Calculated properties

According to MACE-MPA-0 (machine-learned potential), Fe on the Ni site in CoNiSi4 (P4/mmm) (sublattice concentration 1/4) has a substitution energy of 0.22 eV.